Cu2CdSiS2Te2 (C2), Bi substitutional on Te (BiTe), 1 out of 8; vdW-DF2 (remark: doubtful: it includes the strain energy of another functional's geometry); substitution energy: 1.2 eV
PuTe2 (P4/nmm), neutral Te vacancy (VTe) (8-fold site), 24-atom simulation cell; HSE; density of states within about 0.4 eV of the Fermi level: 0.169 states/eV per atom; spin polarisation near the Fermi level: 27.29 %; largest spin moment on one atom: 4.893 μB
Ba5SrSO5 (Cm); HSE; calculated band gap: 3.8 eV
Tl2TiFCl4 (P4/mmm), neutral Cl vacancy, 32-atom cell; GGA-PBEsol; density of states within about 0.4 eV of the Fermi level: 0.394 states/eV per atom; spin polarisation near the Fermi level: 98.44 %; net spin moment of the cell: 5 μB; largest spin moment on one atom: 0.909 μB
chalcostibite CuSbS2 (Pnma), vanadium substitutional on Cu, 1 out of 8; r2SCAN+rVV10 (remark: doubtful: it includes the strain energy of another functional's geometry); substitution energy: 0.1 eV
Ba4Sn2Bi5 (P-1), neutral interstitial O (O_i), 33-atom simulation cell; GGA-PBEsol; density of states within about 0.4 eV of the Fermi level: 0.480 states/eV per atom
Sb2STe2 (R-3m); r2SCAN+rVV10; volume: 30 Å³/atom
Y2Cu2Ga (C2/c); optPBE-vdW; density of states within about 0.2 eV of the Fermi level: 0.760 states/eV per atom
Al5NAs3Sb (P1), Si substitutional on Sb (SiSb), 1 out of 4; r²SCAN (remark: doubtful: it includes the strain energy of another functional's geometry); substitution energy: 0.7 eV
Ba4SnP (P4/mmm); MACE-MPA-0 (machine-learned potential); volume: 43 Å³/atom
Cr3C (Pnma); PET-OMat-S (machine-learned potential); volume: 10 Å³/atom
Rb2Li2ZrTe4 (C2); HSE; lattice constant a: 6.685 Å; lattice constant b: 14.79 Å; lattice constant c: 6.665 Å
V5Cr (P6_3/mmc); HSE; density of states within about 0.4 eV of the Fermi level: 0.388 states/eV per atom
SrBiAs (Cmcm), (0 0 1) slab, film thickness 4.3 Å; HSE; work function: 4.1 eV
RhSbO4 (P2_1/c), (0 1 0) slab, film thickness 4.6 Å; HSE; electron affinity: 5.9 eV
Ti2WCu (P4/mmm), neutral Ti vacancy (VTi), 32-atom simulation cell; BEEF-vdW; density of states within about 0.4 eV of the Fermi level: 1.019 states/eV per atom